First-principles data

an optimally tuned hybrid (PBE-based, with a spin-orbit correction) predicts that Rb2AlS2I [Ama2] has a computed E$_{g}$^dir − E$_{g}$ (optimally tuned hybrid) of 0.08 eV. an optimally tuned hybrid (PBE-based) predicts that LiBPO$_{4}$F [Cc] has a computed E$_{g}$^dir − E$_{g}$ (optimally tuned hybrid) of 0.15 eV, a tuned short-range Hartree–Fock exchange fraction of 40.3 % and a quadratic spread of the Wannier function used to tune the functional of 1.05 Å². an optimally tuned hybrid (PBE-based, with a spin-orbit correction) predicts that K$_{2}$NaInF$_{6}$ [Fm$\bar{3}$m] has a computed E$_{g}$^dir − E$_{g}$ (optimally tuned hybrid) of 0.00 eV. an optimally tuned hybrid (PBE-based, with a spin-orbit correction) predicts that Sr2(ClO4)4·5H2O [C2] has a computed E$_{g}$^dir − E$_{g}$ (optimally tuned hybrid) of 0.04 eV. an optimally tuned hybrid (PBE-based) predicts that LiAlS2 [Pna21] has a computed E$_{g}$^dir − E$_{g}$ (optimally tuned hybrid) of 0.07 eV, a tuned short-range Hartree–Fock exchange fraction of 39.2 % and a quadratic spread of the Wannier function used to tune the functional of 1.83 Å². an optimally tuned hybrid (PBE-based, with a spin-orbit correction) predicts that LaBN2 [R-3c] has a computed E$_{g}$^dir − E$_{g}$ (optimally tuned hybrid) of 0.00 eV. an optimally tuned hybrid (PBE-based, with a spin-orbit correction) predicts that K$_{2}$CuNbS$_{4}$ [Fddd] has a computed E$_{g}$^dir − E$_{g}$ (optimally tuned hybrid) of 0.22 eV. an optimally tuned hybrid (PBE-based) gives CaO$_{2}$ [C2/c] a computed E$_{g}$^dir − E$_{g}$ (optimally tuned hybrid) of 0.70 eV, a tuned short-range Hartree–Fock exchange fraction of 38.3 % and a quadratic spread of the Wannier function used to tune the functional of 1.75 Å². an optimally tuned hybrid (PBE-based, with a spin-orbit correction) gives LiSbO$_{3}$ [R$\bar{3}$] a computed E$_{g}$^dir − E$_{g}$ (optimally tuned hybrid) of 0.23 eV. an optimally tuned hybrid (PBE-based, with a spin-orbit correction) gives Tl$_{3}$PbF$_{5}$ [P4/nmm] a computed E$_{g}$^dir − E$_{g}$ (optimally tuned hybrid) of 0.11 eV. an optimally tuned hybrid (PBE-based) predicts that KBF$_{2}$(OH)$_{2}$ [Fdd2] has a computed E$_{g}$^dir − E$_{g}$ (optimally tuned hybrid) of 0.00 eV, a tuned short-range Hartree–Fock exchange fraction of 42.6 % and a quadratic spread of the Wannier function used to tune the functional of 1.11 Å². an optimally tuned hybrid (PBE-based, with a spin-orbit correction) gives Ba$_{2}$CdH$_{6}$ [P$\bar{3}$m1] a computed E$_{g}$^dir − E$_{g}$ (optimally tuned hybrid) of 0.07 eV. an optimally tuned hybrid (PBE-based, with a spin-orbit correction) predicts that RbBiHf$_{2}$O$_{6}$ [Cm] has a computed E$_{g}$^dir − E$_{g}$ (optimally tuned hybrid) of 0.00 eV. an optimally tuned hybrid (PBE-based) predicts that wurtzite BeO [P6$_{3}$mc] has a computed E$_{g}$^dir − E$_{g}$ (optimally tuned hybrid) of 0.00 eV, a tuned short-range Hartree–Fock exchange fraction of 36.6 % and a quadratic spread of the Wannier function used to tune the functional of 0.82 Å². an optimally tuned hybrid (PBE-based, with a spin-orbit correction) predicts that KCu3Te2 [C2/m] has a computed E$_{g}$^dir − E$_{g}$ (optimally tuned hybrid) of 0.03 eV. an optimally tuned hybrid (PBE-based, with a spin-orbit correction) predicts that K$_{3}$Ca$_{2}$Y$_{3}$Se$_{8}$ [Pm] has a computed E$_{g}$^dir − E$_{g}$ (optimally tuned hybrid) of 0.00 eV.